Calculations on Li3N (P6/mmm) (+2% biaxial strain in the (0001) plane) with MACE-MPA-0 (machine-learned potential) yield an energy relative to the unstrained cell of 4.253 meV/atom and a mean in-plane stress, positive in tension of 2.912 GPa.
With CHGNet 0.3.0 (machine-learned potential), we obtain for orthorhombic Ta₂O₅ (#59) ((010) in-plane biaxial strain of +1.5%) an energy relative to the unstrained cell of 5.233 meV/atom and a mean in-plane stress, positive in tension of 3.635 GPa.
With LDA, we obtain for trigonal InGaSb₂ (#156) (biaxially strained by -3% in the (0001) plane, cell otherwise fixed) an energy relative to the unstrained cell of 22.28 meV/atom and a mean in-plane stress, positive in tension of -4.163 GPa.
Calculations on a sheet of Sb2SSeI2 (-1.5% biaxial strain in its plane) with PET-MAD-S 1.6+D3(BJ) (machine-learned potential) yield an energy relative to the unstrained cell of 1.307 meV/atom and a mean in-plane stress, positive in tension of -0.470 N/m.
Calculations on monoclinic Pt₂Pb₇Sn (#8) ((001) in-plane biaxial strain of +0.5%) with PBEsol yield an energy relative to the unstrained cell of 0.413 meV/atom and a mean in-plane stress, positive in tension of 0.497 GPa.
With PET-OMAD-S (machine-learned potential), we obtain for orthorhombic Ti₂SeS (#44) ((100) in-plane biaxial strain of +1.5%) an energy relative to the unstrained cell of 6.082 meV/atom and a mean in-plane stress, positive in tension of 4.170 GPa.
Calculations on CdZnSSe (P3m1) (-2% biaxial strain in the (0001) plane) with Stillinger-Weber (force field) yield an energy relative to the unstrained cell of 7.987 meV/atom and a mean in-plane stress, positive in tension of -2.728 GPa.
Calculations on tetragonal MnCoNi₆ (#123) ((001) in-plane biaxial strain of -1.6%) with PET-OMat-S (machine-learned potential) yield an energy relative to the unstrained cell of 4.406 meV/atom and a mean in-plane stress, positive in tension of -4.182 GPa.
Calculations on rhombohedral Pb₃CdS₄ (#166) (biaxially strained by +3% in the (0001) plane, cell otherwise fixed) with SevenNet-0 (machine-learned potential) yield an energy relative to the unstrained cell of 16.12 meV/atom and a mean in-plane stress, positive in tension of 3.200 GPa.
With PBE, we obtain for monoclinic LiYO₂ (#14) ((001) in-plane biaxial strain of +2.4%) an energy relative to the unstrained cell of 7.360 meV/atom and a mean in-plane stress, positive in tension of 3.902 GPa.
With SevenNet-l3i5 (machine-learned potential), we obtain for trigonal GaAl₂B₃N₆ (#156) (under +1.5% shear between [112̄0] and [11̄00]) an energy relative to the unstrained cell of 0.167 meV/atom and a shear stress of 0.460 GPa.
Calculations on tetragonal Sr₂MnCoO₆ (#123) (under +3.6% shear between [100] and [001]) with PET-OMat-S (machine-learned potential) yield an energy relative to the unstrained cell of 4.110 meV/atom and a shear stress of 3.128 GPa.
With rigid-ion Morse (force field), we obtain for B4 MgO (-0.8% strain applied along the [11̄00] axis) an energy relative to the unstrained cell of 0.170 meV/atom and a uniaxial stress, positive in tension of -0.562 GPa.
With GFN1-xTB (tight binding), we obtain for In4P3N (P-43m) (+1.6% biaxial strain in the (001) plane, other dimensions held) an energy relative to the unstrained cell of 5.502 meV/atom and a mean in-plane stress, positive in tension of 2.189 GPa.
With SevenNet-0 (machine-learned potential), we obtain for rhombohedral InGa₂N₃ (#146) ((0001) in-plane biaxial strain of +2.4%) an energy relative to the unstrained cell of 13.64 meV/atom and a mean in-plane stress, positive in tension of 6.639 GPa.
With PBEsol, we obtain for rhombohedral SnSi₄C₅ (#160) (-2.4% uniaxial deformation along [11̄00], cell otherwise fixed) an energy relative to the unstrained cell of 8.941 meV/atom and a uniaxial stress, positive in tension of -10.53 GPa.
Calculations on orthorhombic Ti₂N₂O (#36) (-4.5% strain applied along the [100] axis) with PET-OMat-S (machine-learned potential) yield an energy relative to the unstrained cell of 9.978 meV/atom and a uniaxial stress, positive in tension of -3.916 GPa.
With PBE, we obtain for trigonal InGaNAs (#156) (+1.2% strain applied along the [11̄00] axis) (remark: doubtful: it includes the strain energy of another functional's geometry) an energy relative to the unstrained cell of -1.969 meV/atom.
Calculations on rhombohedral MoSTe (#160) (biaxially strained by +3% in the (0001) plane, cell otherwise fixed) with LDA yield an energy relative to the unstrained cell of 25.80 meV/atom and a mean in-plane stress, positive in tension of 6.338 GPa.
With SevenNet-0+D3(BJ) (machine-learned potential), we obtain for Hf5S6Se4 (P3m1) (+2% biaxial strain in the (0001) plane) an energy relative to the unstrained cell of 7.746 meV/atom and a mean in-plane stress, positive in tension of 2.724 GPa.
Calculations on antifluorite Be₂Si (biaxially strained by +1% in the (001) plane, cell otherwise fixed) with SevenNet-l3i5 (machine-learned potential) yield an energy relative to the unstrained cell of 1.554 meV/atom and a mean in-plane stress, positive in tension of 1.978 GPa.
Calculations on monoclinic Zr₄AgCu (#12) ((010) in-plane biaxial strain of +0.75%) with MACE-MPA-0 (machine-learned potential) yield an energy relative to the unstrained cell of 1.097 meV/atom and a mean in-plane stress, positive in tension of 1.142 GPa.
Calculations on 21R-SiC (+4.5% uniaxial deformation along [0001], cell otherwise fixed) with Tersoff (force field) yield an energy relative to the unstrained cell of 33.55 meV/atom and a uniaxial stress, positive in tension of 22.80 GPa.
Calculations on GaAl3O6 (R3) (+5.4% shear strain between [11-20] and [0001]) with MACE-MPA-0 (machine-learned potential) yield an energy relative to the unstrained cell of 9.559 meV/atom and a shear stress of 6.250 GPa.